Simulation summary

compound & case & functional & remark & TS bond distance of the cleaving C–C bond [Å] & magnitude of the imaginary frequency at the transition state in the rigid-slab approximation [cm^-1] & net atomic Bader charges summed over the adsorbate in the transition state [e] & change in forward activation energy on including zero-point energy [eV] \\
\hline
reaction CH3C(C)C(C)CH3* → 2 CH3CC* on Ru/Si-terminated CsCl-type RuSi(110) precovered with 14.4 Si per nm² & supercell area of 0.97 nm² & rev-vdW-DF2 & the surface itself rearranges; the barrier may be too low, as DFT didn't follow the whole path & 3.16 & 41 & -1.98 & -0.16 \\
elementary step CH$_3$CO* + * → CH$_3$* + CO* on Rh(100) & - & rev-vdW-DF2 & - & 1.98 & 411 & -0.47 & -0.08 \\